Task: estimate the DFT (r2SCAN) result for Th$_6$RuSn$_2$ (space group No. 189).
Answer: ⟨q$_{Bader}$⟩(Th) 0.86 e, ⟨q$_{Bader}$⟩(Ru) -1.95 e and ⟨q$_{Bader}$⟩(Sn) -1.59 e

Task: estimate the DFT (r2SCAN) result for EuPu2H8 (space group Immm).
Answer: theoretical E$_{gap}$ 0.00 eV

Task: estimate the DFT (r2SCAN) result for HfAg$_2$Zn$_3$ (space group No. 191).
Answer: principal component of the electric field gradient at the hafnium site 16.8 ×10²¹ V/m², EFG asymmetry parameter η at the Hf site 0.00, absolute value of the nuclear quadrupole coupling constant of hafnium 1368 MHz, max. NQR freq. (Hf) 293 MHz, principal component of the electric field gradient at the silver site -3.81 ×10²¹ V/m² and EFG asymmetry parameter η at the Ag site 0.00

Task: estimate the r2SCAN+rVV10 result for Ca$_5$PoSe$_4$ (space group No. 87).
Answer: average Bader volume of Ca 14.1 Å^3, average Bader volume of Po 47.3 Å^3 and average Bader volume of Se 39.2 Å^3

Q: What does DFT (r2SCAN) give for EuBCO (Ba$_2$EuCu$_3$O$_7$)?
A: The plasma frequency ω$_p$ is 1.97 eV, the r.m.s. Fermi speed is 2.96 ×10⁵ m/s, the resistivity–mean free path product (ρλ) is 40.2 ×10⁻¹⁶ Ω m², the lowest plasma frequency ω$_p$ is 0.36 eV, the highest plasma frequency ω$_p$ in any direction is 2.99 eV and the ρ × λ (best axis) is 18.9 ×10⁻¹⁶ Ω m².

Task: estimate the r2SCAN+U result for Ca$_2$NbWO$_6$ (space group No. 14).
Answer: B/G ratio 2.12, longitudinal wave velocity 6.83 km/s, transverse speed of sound 3.67 km/s, average sound velocity 4.10 km/s, T$_D$ 529 K and minimum lattice thermal conductivity κ$_{min}$ 1.5 W m-1 K-1

Q: What does DFT (r2SCAN) give for TaNb$_3$In (space group No. 12)?
A: The plasma frequency ω$_p$ is 3.26 eV, the r.m.s. Fermi speed is 2.75 ×10⁵ m/s, the resistivity–mean free path product (ρλ) is 13.9 ×10⁻¹⁶ Ω m², the lowest plasma frequency ω$_p$ is 3.07 eV, the highest plasma frequency ω$_p$ in any direction is 3.51 eV and the ρ × λ (best axis) is 11.8 ×10⁻¹⁶ Ω m².

Task: estimate the hybrid DFT (HSE06) result for Cs$_2$B$_{12}$H$_{12}$ (space group No. 202).
Answer: theoretical minimum direct band gap 6.47 eV and theoretical band gap including spin-orbit coupling 6.47 eV